DFT results

compound & symmetry & theory & result \\
\hline
Na2 Sb2 Se6 Zr1 & C2/m, monoclinic & r2SCAN+rVV10 & formation energy per atom -1.0 eV atom⁻¹ \\
As1 N3 Ti4 & P6$_3$/mmc, hexagonal & r²SCAN & formation energy per atom -1.7 eV atom⁻¹ \\
La3Au2In9 & Immm & r²SCAN & volume 26 Å³ per atom \\
Ca2Pt3AgGe4 & P-4m2 & r²SCAN & platinum 5d occupation number per atom 9.0; band center ε_5d − E$_F$ of occupied Pt states -3.93 eV; silver 4d occupation number per atom 9.7; band center ε_4d − E$_F$ of occupied Ag states -5.55 eV; germanium 4s occupation number per atom 1.5; band center ε_4s − E$_F$ of occupied Ge states -9.09 eV \\
ScCo2P2 & P4/nmm & r²SCAN & lightness in the CIE L*a*b* color space 75; redness (a*) -2; CIELAB b* 0.00; C* value in CIELAB color space 2 \\
Ga2 Si1 Y2 & C2/m, monoclinic & r²SCAN & bulk modulus 82 GPa \\
Ra2Mn3Bi2O2 & I4/mmm & r²SCAN & formation energy per atom -1.3 eV atom⁻¹ \\
Cl6 Cu1 K2 V1 & C2, monoclinic & r2SCAN+U+rVV10 & CBM effective mass 2.50 m0 \\
La2 Mn1 Ni1 Si4 & Amm2, orthorhombic & r²SCAN & magnetic moment 0.0 μB per atom \\
BaMg3Rh & Pm-3m & r²SCAN & barium 5p occupation number per atom 6.0; band center ε_5p − E$_F$ of occupied Ba states -14.35 eV; rhodium 4d occupation number per atom 9.1; band center ε_4d − E$_F$ of occupied Rh states -2.16 eV \\
Al3 Ba2 Pd4 & Cmce, orthorhombic & r²SCAN & first-neighbor distance r(Pd–Al) 2.54 Å; first-neighbor distance r(Ba–Pd) 3.03 Å \\
Cr1 O24 P6 Ti5 & P1, triclinic & r2SCAN+U & bulk modulus 150 GPa \\
Fe$_3$Cm(BO$_3$)$_4$ & R32, rhombohedral & r2SCAN+U & volume 10 Å³ per atom \\
Au5 Tb3 Zn1 & Cmcm, orthorhombic & r²SCAN & volume 21 Å³ per atom \\
Y2Fe5Co12 & R-3m & r²SCAN & smallest iron–iron separation d$_{min}$ 2.33 Å; first-neighbor distance r(Fe–Co) 2.39 Å; first-neighbor distance r(Y–Co) 2.99 Å \\
Al1 Ni4 & I4/m, tetragonal & r²SCAN & Ni 3d partial density of states at the Fermi level per eV per Ni atom 0.96; Al 3p partial density of states at the Fermi level per eV per Al atom 0.20 \\
Y2Cr2C3 & C2/m & r²SCAN & Y-site V$_{zz}$ 5.80 ×10²¹ V/m²; asymmetry parameter of the electric field gradient at Y 0.64; Cr-site V$_{zz}$ -7.32 ×10²¹ V/m²; asymmetry parameter of the electric field gradient at Cr 0.31; Cr quadrupolar coupling constant C$_Q$ (absolute value) 26.6 MHz; max. NQR freq. (Cr) 13.5 MHz \\
C20H12Cl2N2Pd & P-1 & r2SCAN+rVV10 shifted to the HSE06 gap & refractive index n for 589 nm light polarised at 54° to the c axis 1.72; refractive index for 589 nm light polarised at an angle of 27° to the b-axis 2.28; refractive index n for 589 nm light polarised at 40° to the c axis 2.54 \\
F6 Rb4 Sr1 & R$\bar{3}$c, rhombohedral & r²SCAN & E$_{hull}$ 49 meV per atom; energy of cohesion 4.11 eV atom⁻¹; mass per unit volume 3.84 g/cm³ \\
Fe1 Ga1 Y2 & P4/mmm, tetragonal & r²SCAN & mean interband ε″ (800–2500 nm) 26 \\
Cs3IBr2 & P-3m1 & r2SCAN+rVV10 & formation energy per atom -1.9 eV atom⁻¹ \\
Cu1 Eu1 O8 W2 & P$\bar{1}$, triclinic & r2SCAN+U & magnetic polarization J 0.44 T; spin polarisation P(E$_F$) 100 % \\
Y3Sb2As & P-3m1 & r2SCAN+rVV10 & As quadrupolar coupling constant C$_Q$ (absolute value) 8.96 MHz; max. NQR freq. (As) 4.48 MHz \\
Al1 H1 Se2 & Pma2, orthorhombic & r2SCAN with spin–orbit coupling & hole-band spin splitting 28 meV; spin-splitting parameter α of the valence band 0.33 eV Å; spin-orbit-induced spin splitting in the conduction band 16 meV \\